{"formula": "Bi₃SbTe₆", "sg": "#166", "case": "interstitial Mg (Mgᵢ), atomically ordered alloy", "xc": "r2SCAN+rVV10 with HSE06 band edges", "remark": "a further charge may be stable; a lower state may be missing; this method missed its lab check", "max. stable charge state q [e]": 2, "lowest stable charge state [e]": 0.00}
{"formula": "luzonite Ga3AlAs4", "sg": "P-43m", "case": "Ba on Al's site, an ordered alloy", "xc": "HSE06", "remark": "not checked against measurements", "max. stable charge state q [e]": 1, "lowest stable charge state [e]": -1}
{"formula": "Al₈SbAs₇", "sg": "#216", "case": "interstitial Ti (Tiᵢ), atomically ordered alloy", "xc": "r2SCAN with HSE06 band edges", "remark": "a lower state may be missing; a further charge may be stable", "max. stable charge state q [e]": 2, "lowest stable charge state [e]": 0.00}
{"formula": "diamond (carbon)", "case": "interstitial Zn (Znᵢ)", "xc": "DD-RSH-CAM", "remark": "a lower state may be missing; a further charge may be stable; this method missed its lab check", "max. stable charge state q [e]": 2, "lowest stable charge state [e]": -2}